Simulation summary

Q: What does r²SCAN give for CuSc5Zn4 [P4/mmm]?
A: The unscreened Drude plasma energy is 4.37 eV, the minimum Drude plasma frequency over polarization directions is 3.90 eV, the lowest plasmon frequency is 13.33 eV, the solar absorptance at zero transmittance is 48 %, the luminous transmittance of a 10 nm thick film is 32 % and the width of the hyperbolic frequency range is 0.00 eV.

Task: estimate the r²SCAN result for AgCu3Sr4 [Pmm2].
Answer: modulus of rigidity 15.4 GPa, Young's modulus 39.4 GPa, negative ratio of transverse to axial strain 0.28, D_calc 4.63 g cm⁻³, inverse volume compressibility 28.7 GPa and universal elastic anisotropy index 0.50

Task: estimate the r²SCAN+U result for AgCoO8Se2 [C2/m].
Answer: effective mass of electrons 1.90 m0

Task: estimate the r²SCAN result for Hf2N4Zr3 [P-3m1].
Answer: atomic volume 13.2 A^3/atom